ωB97M-V/C-PCM//B3LYP-D4 run on Si(OSiH3)(SiH3)2-H cluster (model of silicon's native oxide) with its Si-H bond oxidized by H2O2 and HF in aqueous solution, 3 additional explicit water molecules, 1 M preassociated etchant, stepwise oxidation (remark: this method missed its lab check) finished: Gibbs energy of activation at 25 °C taken as the largest increase from the reactants or any preceding minimum = 122.5 kJ mol⁻¹, log10 k (Eyring, per bond, k in s⁻¹, 25 °C, 1 M preassociated etchant) = -8.7
RPBE//rev-vdW-DF2 run on Ru(C6H6) adsorbed on RuAl(110) exposing both Al and Ru atoms (remark: the same calculation in rev-vdW-DF2 missed its lab check) finished: energy of formation from Ru(s), CH4(g) and H2(g) = 7.24 eV